Simulation summary

[r²SCAN+rVV10 with HSE06 band edges] BiSbTe3 (P2/m, no. 10), interstitial antimony (Sb_i), in the growth that favours it most (remark: further charges may be stable): formation energy with Fermi level in mid gap = 1.58 eV
[r²SCAN with HSE06 band edges] K2Si2O5 (Cc, no. 9), potassium vacancy (VK), site 4a at 0.16 0.22 0.6, in the growth that favours it most (remark: further charges may be stable): formation energy with Fermi level in mid gap = 0.11 eV
[r²SCAN with HSE06 band edges] SrCa2O3 (P-3m1, no. 164), strontium vacancy (VSr), in the growth that favours it most: formation energy with Fermi level in mid gap = 0.03 eV
[r²SCAN with HSE06 band edges] KBH4 (P42/nmc), Si on B's site, in equilibrium with the phases into which the crystal would decompose: formation energy with Fermi level in mid gap = 1.55 eV